Computed values

tetragonal Ba3SnHf2O9 (space group #123), 1.5 GPa; DFT-r2SCAN; CBM effective mass 0.45 m₀
orthorhombic ZnHg3Te4 (space group #38); MS2; calculated band-gap energy 0.0 eV
monoclinic ZrTa2VS8 (space group #10); r2SCAN+D3(BJ); mean density of states in a window of roughly ±0.4 eV centred on E_F 0.360 states/eV per atom; spin polarization near E_F 40.72 %; largest on-site spin moment 1.691 μ_B
Fe2PdNi6 (space group C2/m); SevenNet-0 (machine-learned potential); E_form 0.0 eV/atom
rhombohedral InGa3Sb3As7 (space group #160); DFT-PBEsol; E_form 0.0 eV/atom
tetragonal WNi8 (space group #139); DFT-r2SCAN; elastic stiffness coefficient c33 321.1 GPa; elastic stiffness coefficient c44 144.9 GPa; Voigt-Reuss-Hill Poisson ratio ν_VRH 0.323; longitudinal sound velocity v_l (polycrystalline) 5.833 km/s; speed of sound (shear waves, polycrystal) 2.980 km/s; θ_D from the mean sound velocity 447.8 K
C6H8FNSe2 (space group P41); HSEsol; calculated lowest direct bandgap 3.825 eV
tetragonal CaCoAuSi2 (space group #119); DFT-HSE06; lowest zone-center optical phonon frequency (negative if imaginary) 113.0 cm^-1
tetragonal AuIn3As2Se2 (space group #115); DFT-PBEsol (remark: without LO-TO splitting); highest-frequency Γ mode without LO–TO splitting 216 cm^-1
Sn2PtTe6 (space group P-3m1); rev-vdW-DF2; mean density of states in a window of roughly ±0.2 eV centred on E_F 0.535 states/eV per atom
rhombohedral TiTa5Ge3 (space group #146), +0.8% isotropic strain within the (0001) plane; HISS; V/N 18 Å3/atom
monoclinic MgCdAgInS4 (space group #8); DFT-HSE06; calculated band-gap energy 1.6 eV
orthorhombic NiAuIn (space group #74), +1.6% uniaxial strain parallel to [010]; WC; V/N 18 Å3/atom
Ni5GaP (space group P4/mmm), +1.6% biaxial strain in the (100) plane; PET-OMat-S (machine-learned potential); strain energy E_s 4.302 meV atom⁻¹; avg. in-plane stress (+ = tension) 3.570 GPa
monoclinic Mg6Te5Se (space group #12), -3.6% uniaxial strain parallel to [010]; DFT-PBEsol; calculated band-gap energy 0.3 eV
tetragonal aluminium monoselenide (space group #139), lattice fixed to that of InSe; DFT-HSE06; calculated band-gap energy 0.7 eV